Calculated properties

formula	symmetry	case	theory	wavenumber of the lowest-lying optical phonon at the Brillouin zone centre (negative if imaginary) [1/cm]
BaRhCoP2	I-4m2	-	DFT-PBEsol	92.20
tetragonal Ca3AlN3	P4/mmm	uniaxial strain ∥ [001]: +2%, transverse dimensions constant	PET-OMAD-S (machine-learned potential)	151.4